{"compound": "Si5Ge6C", "space_group": "Pm, #6", "method": "r2SCAN", "density [g/cm³]": 4.144, "mean distance to the nearest neighbour [Å]": 2.242, "lattice constant a [Å]": 6.604, "lattice constant b [Å]": 3.822, "lattice constant c [Å]": 9.338, "β of the conventional cell [°]": 90.15}
{"compound": "HfTi2Se6", "space_group": "P-31c, #163", "method": "r2SCAN+D3(BJ)", "density [g/cm³]": 6.019, "mean distance to the nearest neighbour [Å]": 2.571, "lattice constant a [Å]": 6.260, "lattice constant c [Å]": 12.16}
{"compound": "Sb4O3", "space_group": "R-3m, #166", "method": "r2SCAN+rVV10", "density [g/cm³]": 6.396, "mean distance to the nearest neighbour [Å]": 2.462, "lattice constant a [Å]": 3.614, "lattice constant c [Å]": 36.84, "mean distance from the O site to its first shell of neighbours [Å]": 2.397}
{"compound": "V6ON5", "space_group": "I4/mmm, #139", "method": "r2SCAN", "density [g/cm³]": 5.414, "mean distance to the nearest neighbour [Å]": 1.941, "lattice constant a [Å]": 5.588, "lattice constant c [Å]": 7.693, "mean distance from the V site to its 4 nearest neighbours [Å]": 1.958}